DFT results

1. amorphous multicomponent oxide with In, Ga and Zn cations in a mole ratio of 5:1:6, O atom (bonded to 1 In and 2 Zn; to 1 In and 3 Zn without the defect; 2.79 Å from the defect) at an O vacancy (charge 0; the missing O was bonded to 2 In and 1 Ga; nearest metals In at 1.6 Å, Ga at 1.7 Å, In at 2.4 Å, Zn at 3.3 Å and In at 3.6 Å): DFT-r2SCAN (remark: not checked against measurements; a learned potential made the glass; it may ionize in a larger cell; with the core hole its sign may differ) initial-state O 1s binding-energy shift (relative to its element's mean in the defect-free film) -0.36 eV, initial-state O 1s binding-energy shift (relative to the same atom without the defect) -0.24 eV
2. amorphous ternary oxide containing indium and gallium in a mole ratio of 1 to 5, O atom (bonded to 3 Ga; 3.85 Å from the defect) at interstitial H (charge -1; as a hydroxyl; nearest metals Ga at 2.4 Å, In at 2.6 Å, Ga at 2.6 Å, Ga at 2.9 Å and In at 3.2 Å): DFT-r2SCAN (remark: not checked against measurements; a learned potential made the glass; metals trap two of the electrons, and in HSE06 such forms are almost never as stable as charge +1; includes a lasting rearrangement of the glass; without the cell's charged background, about 0.2 eV higher per unit of positive charge; with the core hole its sign may differ) initial-state O 1s binding-energy shift (relative to its element's mean in the defect-free film) 0.67 eV, initial-state O 1s binding-energy shift (relative to the same atom without the defect) 0.27 eV
3. amorphous ternary oxide containing indium and gallium in a mole ratio of 1 to 1, O atom (bonded to 1 In and 3 Ga; to 1 In and 2 Ga without the defect; 2.33 Å from the defect) at interstitial H (charge -1; as H on metal; nearest metals Ga at 1.5 Å, Ga at 1.7 Å, Ga at 2.9 Å, In at 3.0 Å and In at 3.3 Å): DFT-r2SCAN (remark: not checked against measurements; a learned potential made the glass; usually not the lowest form at this charge; without the cell's charged background, about 0.2 eV higher per unit of positive charge; with the core hole its sign may differ) initial-state O 1s binding-energy shift (relative to its element's mean in the defect-free film) -0.52 eV, initial-state O 1s binding-energy shift (relative to the same atom without the defect) -0.04 eV
4. amorphous multicomponent oxide with In, Ga and Zn cations in a mole ratio of 1:3:2, O atom (bonded to 3 Ga and 1 Zn; 3.63 Å from the defect) at interstitial H (charge +1; as a hydroxyl; nearest metals Zn at 2.3 Å, In at 2.6 Å, Ga at 2.8 Å, Zn at 2.9 Å and Ga at 2.9 Å): DFT-r2SCAN (remark: not checked against measurements; a learned potential made the glass; includes a lasting rearrangement of the glass; without the cell's charged background, about 0.2 eV higher per unit of positive charge; with the core hole its sign may differ) initial-state O 1s binding-energy shift (relative to its element's mean in the defect-free film) 0.11 eV, initial-state O 1s binding-energy shift (relative to the same atom without the defect) -0.01 eV
5. amorphous multicomponent oxide with In, Ga and Zn cations in a mole ratio of 2:1:2, O atom (bonded to 3 In and 1 Ga; 2.96 Å from the defect) at an O vacancy (charge 0; the missing O was bonded to 2 In and 1 Ga; nearest metals In at 1.5 Å, In at 2.0 Å, Ga at 2.1 Å, Ga at 3.2 Å and Zn at 3.4 Å): DFT-r2SCAN (remark: not checked against measurements; a learned potential made the glass; with the core hole its sign may differ) initial-state O 1s binding-energy shift (relative to its element's mean in the defect-free film) -0.09 eV, initial-state O 1s binding-energy shift (relative to the same atom without the defect) -0.14 eV
6. amorphous In-Ga-Zn oxide (In:Ga:Zn = 1:4:1), O atom (neighbours Ga at 1.82 Å (which has 4 O), Ga at 1.98 Å (5 O), In at 2.22 Å (5 O)), defect-free, quenched sample 7: DFT-r2SCAN (remark: not checked against measurements; a learned potential made the glass) initial-state O 1s binding-energy shift (relative to its element's mean in the defect-free film) -0.21 eV
7. InGaZnO4 with an amorphous structure, O atom (bonded to 2 Ga and 1 Zn; 3.41 Å from the defect) at an O vacancy with one H 3.5 Å away (charge -1; as H on metal; the missing O was bonded to 3 In and 1 Zn; the metals nearest to the vacant site are Zn at 1.5 Å, Zn at 1.7 Å, Zn at 1.8 Å, Zn at 2.4 Å and Zn at 3.2 Å): DFT-r2SCAN (remark: not checked against measurements; a learned potential made the glass; metals trap two of the electrons, and in HSE06 such forms are almost never as stable as charge +1; includes a lasting rearrangement of the glass; without the cell's charged background, about 0.2 eV higher per unit of positive charge; with the core hole its sign may differ) initial-state O 1s binding-energy shift (relative to its element's mean in the defect-free film) -0.53 eV, initial-state O 1s binding-energy shift (relative to the same atom without the defect) 0.06 eV
8. amorphous Ga-Zn oxide (Ga:Zn = 2:1), O atom (bonded to 2 Ga and 1 Zn; 2.98 Å from the defect) at an O vacancy (charge +2; the missing O was bonded to 2 Ga and 1 Zn; nearest metals Zn at 1.9 Å, Ga at 1.9 Å, Ga at 3.0 Å, Zn at 3.3 Å and Ga at 3.5 Å): DFT-r2SCAN (remark: not checked against measurements; a learned potential made the glass; without the cell's charged background, about 0.2 eV higher per unit of positive charge; with the core hole its sign may differ) initial-state O 1s binding-energy shift (relative to its element's mean in the defect-free film) 0.21 eV, initial-state O 1s binding-energy shift (relative to the same atom without the defect) 0.46 eV
9. amorphous multicomponent oxide with In, Ga and Zn cations in a mole ratio of 3:1:1, O atom (bonded to 3 In and 1 Ga; 2.49 Å from the defect) at an O vacancy holding two H (charge 0; as two H on metals; the missing O was bonded to 3 In and 1 Zn; nearest metals In at 2.1 Å, In at 2.1 Å, Zn at 2.3 Å, In at 2.5 Å and Zn at 2.9 Å): DFT-r2SCAN (remark: not checked against measurements; a learned potential made the glass; with the core hole its sign may differ) initial-state O 1s binding-energy shift (relative to its element's mean in the defect-free film) 0.18 eV, initial-state O 1s binding-energy shift (relative to the same atom without the defect) -0.13 eV
10. amorphous multicomponent oxide with In, Ga and Zn cations in a mole ratio of 3:2:1, O atom (bonded to 2 In and 1 Ga; to 2 In and 2 Ga without the defect; 2.90 Å from the defect) at an O vacancy holding one H (charge +1; as H on metal; the missing O was bonded to 1 In, 2 Ga and 1 Zn; nearest metals Ga at 1.9 Å, In at 2.4 Å, Zn at 2.5 Å, Ga at 2.6 Å and Ga at 3.5 Å): DFT-r2SCAN (remark: not checked against measurements; a learned potential made the glass; without the cell's charged background, about 0.2 eV higher per unit of positive charge; with the core hole its sign may differ) initial-state O 1s binding-energy shift (relative to its element's mean in the defect-free film) -0.04 eV, initial-state O 1s binding-energy shift (relative to the same atom without the defect) 0.16 eV
11. amorphous Ga2O3, O atom (bonded to 3 Ga; 2.39 Å from the defect) at interstitial H (charge -1; as H on metal; nearest metals Ga at 1.7 Å, Ga at 1.9 Å, Ga at 2.8 Å, Ga at 3.2 Å and Ga at 3.3 Å): DFT-r2SCAN (remark: not checked against measurements; a learned potential made the glass; usually not the lowest form at this charge; without the cell's charged background, about 0.2 eV higher per unit of positive charge; with the core hole its sign may differ) initial-state O 1s binding-energy shift (relative to its element's mean in the defect-free film) -0.38 eV, initial-state O 1s binding-energy shift (relative to the same atom without the defect) -0.75 eV
12. amorphous Ga-Zn oxide (Ga:Zn = 1:5), O atom (bonded to 1 Ga and 3 Zn; 2.97 Å from the defect) at an O vacancy holding two H (charge +2; as one H on metal and a hydroxyl; the missing O was bonded to 1 Ga and 3 Zn; nearest metals Ga at 1.8 Å, Zn at 1.9 Å, Zn at 2.5 Å, Ga at 3.2 Å and Zn at 3.2 Å): DFT-r2SCAN (remark: not checked against measurements; a learned potential made the glass; without the cell's charged background, about 0.2 eV higher per unit of positive charge; with the core hole its sign may differ) initial-state O 1s binding-energy shift (relative to its element's mean in the defect-free film) 0.34 eV, initial-state O 1s binding-energy shift (relative to the same atom without the defect) 0.04 eV
13. amorphous In-Ga-Zn oxide (In:Ga:Zn = 2:1:3), O atom (bonded to 1 In and 4 Zn; to 4 Zn without the defect; 3.24 Å from the defect) at interstitial H (charge +1; as a hydroxyl; nearest metals Zn at 2.4 Å, Zn at 2.5 Å, In at 2.5 Å, Ga at 2.7 Å and In at 2.7 Å): DFT-r2SCAN (remark: not checked against measurements; a learned potential made the glass; includes a lasting rearrangement of the glass; without the cell's charged background, about 0.2 eV higher per unit of positive charge; with the core hole its sign may differ) initial-state O 1s binding-energy shift (relative to its element's mean in the defect-free film) -0.01 eV, initial-state O 1s binding-energy shift (relative to the same atom without the defect) 0.20 eV
14. amorphous In-Zn oxide (In:Zn = 1:2), O atom (neighbours Zn at 1.91 Å (which has 3 O), Zn at 2.00 Å (5 O), Zn at 2.04 Å (4 O), Zn at 2.20 Å (5 O); 2.49 Å from the defect) at an O vacancy holding one H (charge +1; as H on metal; the missing O was bonded to 4 Zn; nearest metals Zn at 1.8 Å, Zn at 1.8 Å, Zn at 2.0 Å, Zn at 2.4 Å and Zn at 3.1 Å): DFT-r2SCAN (remark: not checked against measurements; a learned potential made the glass; without the cell's charged background, about 0.2 eV higher per unit of positive charge; with the core hole its sign may differ) initial-state O 1s binding-energy shift (relative to its element's mean in the defect-free film) 0.36 eV, initial-state O 1s binding-energy shift (relative to the same atom without the defect) 0.38 eV
15. amorphous ternary oxide containing indium and gallium in a mole ratio of 3 to 1, O atom (bonded to 3 In and 1 Ga; 2.69 Å from the defect) at an O vacancy (charge 0; the missing O was bonded to 3 In and 1 Ga; nearest metals In at 1.7 Å, In at 2.0 Å, Ga at 2.4 Å, In at 2.7 Å and In at 3.6 Å): DFT-r2SCAN (remark: not checked against measurements; a learned potential made the glass; with the core hole its sign may differ) initial-state O 1s binding-energy shift (relative to its element's mean in the defect-free film) 0.07 eV, initial-state O 1s binding-energy shift (relative to the same atom without the defect) 0.00 eV
16. amorphous multicomponent oxide with In, Ga and Zn cations in a mole ratio of 1:2:1, O atom (bonded to 2 In, 1 Ga and 1 Zn; 2.50 Å from the defect) at interstitial H (charge +1; as a hydroxyl; nearest metals Ga at 2.4 Å, Ga at 2.8 Å, Ga at 2.8 Å, Zn at 2.8 Å and Ga at 2.9 Å): DFT-r2SCAN (remark: not checked against measurements; a learned potential made the glass; includes a lasting rearrangement of the glass; without the cell's charged background, about 0.2 eV higher per unit of positive charge; with the core hole its sign may differ) initial-state O 1s binding-energy shift (relative to its element's mean in the defect-free film) -0.45 eV, initial-state O 1s binding-energy shift (relative to the same atom without the defect) -0.39 eV
17. amorphous multicomponent oxide with In, Ga and Zn cations in a mole ratio of 1:1:4, O atom (bonded to 1 In and 3 Zn; 3.05 Å from the defect) at an O vacancy holding two H (charge +2; as one H on metal and a hydroxyl; the missing O was bonded to 1 In, 1 Ga and 2 Zn; nearest metals Ga at 1.9 Å, Zn at 2.0 Å, In at 2.6 Å, Ga at 3.3 Å and Zn at 3.5 Å): DFT-r2SCAN (remark: not checked against measurements; a learned potential made the glass; the structure isn't a minimum in HSE06; without the cell's charged background, about 0.2 eV higher per unit of positive charge; with the core hole its sign may differ) initial-state O 1s binding-energy shift (relative to its element's mean in the defect-free film) 0.50 eV, initial-state O 1s binding-energy shift (relative to the same atom without the defect) 0.93 eV
18. amorphous ternary oxide containing indium and zinc in a mole ratio of 1 to 5, O atom (neighbours Zn at 1.93 Å (which has 4 O), Zn at 2.04 Å (4 O), Zn at 2.07 Å (4 O), In at 2.18 Å (5 O)), defect-free quenched configuration #3: DFT-r2SCAN (remark: not checked against measurements; a learned potential made the glass) initial-state O 1s binding-energy shift (relative to its element's mean in the defect-free film) -0.34 eV
19. amorphous ternary oxide containing gallium and zinc in a mole ratio of 1 to 1, O atom (bonded to 2 Ga; 1.59 Å from the defect) at interstitial H (charge -1; as a hydroxyl; nearest metals Zn at 2.5 Å, Ga at 2.5 Å, Zn at 2.5 Å, Ga at 2.6 Å and Ga at 3.0 Å): DFT-r2SCAN (remark: not checked against measurements; a learned potential made the glass; metals trap two of the electrons; includes a lasting rearrangement of the glass; without the cell's charged background, about 0.2 eV higher per unit of positive charge; with the core hole its sign may differ) initial-state O 1s binding-energy shift (relative to its element's mean in the defect-free film) -0.20 eV, initial-state O 1s binding-energy shift (relative to the same atom without the defect) 0.63 eV
20. amorphous ternary oxide containing gallium and zinc in a mole ratio of 5 to 1, O atom (bonded to 2 Ga and 1 Zn; 3.77 Å from the defect) at interstitial H (charge +1; as a hydroxyl; nearest metals Ga at 2.5 Å, Ga at 2.5 Å, Ga at 2.8 Å, Zn at 3.1 Å and Zn at 3.3 Å): DFT-r2SCAN (remark: not checked against measurements; a learned potential made the glass; without the cell's charged background, about 0.2 eV higher per unit of positive charge; with the core hole its sign may differ) initial-state O 1s binding-energy shift (relative to its element's mean in the defect-free film) 0.09 eV, initial-state O 1s binding-energy shift (relative to the same atom without the defect) 0.05 eV
21. amorphous In-Ga-Zn oxide (In:Ga:Zn = 1:1:2), O atom (bonded to 1 In, 1 Ga and 2 Zn; 2.94 Å from the defect) at an O vacancy (charge +2; the missing O was bonded to 4 Zn; nearest metals Zn at 1.9 Å, Zn at 2.2 Å, Zn at 2.4 Å, Zn at 2.7 Å and Zn at 2.9 Å): DFT-r2SCAN (remark: not checked against measurements; a learned potential made the glass; without the cell's charged background, about 0.2 eV higher per unit of positive charge; with the core hole its sign may differ) initial-state O 1s binding-energy shift (relative to its element's mean in the defect-free film) 0.16 eV, initial-state O 1s binding-energy shift (relative to the same atom without the defect) -0.16 eV
22. amorphous ternary oxide containing indium and zinc in a mole ratio of 2 to 1, O atom (bonded to 2 In and 1 Zn; 3.08 Å from the defect) at an O vacancy holding two H (charge 0; as two H on metals; the missing O was bonded to 4 In; nearest metals In at 1.7 Å, In at 2.4 Å, In at 2.4 Å, In at 2.8 Å and Zn at 3.7 Å): DFT-r2SCAN (remark: not checked against measurements; a learned potential made the glass; includes a lasting rearrangement of the glass; with the core hole its sign may differ) initial-state O 1s binding-energy shift (relative to its element's mean in the defect-free film) 0.38 eV, initial-state O 1s binding-energy shift (relative to the same atom without the defect) 0.34 eV
23. amorphous multicomponent oxide with In, Ga and Zn cations in a mole ratio of 10:1:1, O atom (bonded to 3 In; 2.85 Å from the defect) at an O vacancy with one H 2.1 Å away (charge -1; as H on metal; the missing O was bonded to 3 In and 1 Zn; the metals nearest to the vacant site are In at 1.6 Å, In at 1.8 Å, Zn at 2.4 Å, In at 2.8 Å and In at 3.5 Å): DFT-r2SCAN (remark: not checked against measurements; a learned potential made the glass; it may ionize in a larger cell; metals trap two of the electrons, and in HSE06 such forms are almost never as stable as charge +1; without the cell's charged background, about 0.2 eV higher per unit of positive charge; with the core hole its sign may differ) initial-state O 1s binding-energy shift (relative to its element's mean in the defect-free film) -0.30 eV, initial-state O 1s binding-energy shift (relative to the same atom without the defect) 0.14 eV
24. amorphous In-Ga-Zn oxide (In:Ga:Zn = 3:1:2), O atom (bonded to 3 In and 1 Zn; 2.47 Å from the defect) at an O vacancy with one H 3.6 Å away (charge -1; as H on metal; the missing O was bonded to 3 In and 1 Ga; the metals nearest to the vacant site are Zn at 1.5 Å, Ga at 1.6 Å, In at 2.5 Å, Zn at 2.8 Å and Zn at 3.5 Å): DFT-r2SCAN (remark: not checked against measurements; a learned potential made the glass; it may ionize in a larger cell; metals trap two of the electrons, and in HSE06 such forms are almost never as stable as charge +1; without the cell's charged background, about 0.2 eV higher per unit of positive charge; with the core hole its sign may differ) initial-state O 1s binding-energy shift (relative to its element's mean in the defect-free film) -0.15 eV, initial-state O 1s binding-energy shift (relative to the same atom without the defect) -0.36 eV